Calculations on Sc<sub>3</sub>Au<sub>4</sub>Ga<sub>4</sub> [Immm] with r²SCAN yield a density of states at the Fermi energy including spin-orbit interaction of 0.42 per eV per atom.

Calculations on TmMo<sub>6</sub>Se<sub>8</sub> [R-3] with r²SCAN (remark: metallic, and in good metals electrons carry most of the heat) yield a ratio of bulk modulus to shear modulus of 2.13, a P-wave velocity V<sub>P</sub> of 4.22 km s⁻¹, a S-wave velocity V<sub>S</sub> of 2.27 km s⁻¹, an average speed of sound of 2.53 km s⁻¹, a T<sub>Debye</sub> of 276 K and an amorphous limit of the lattice thermal conductivity of 0.65 W m-1 K-1.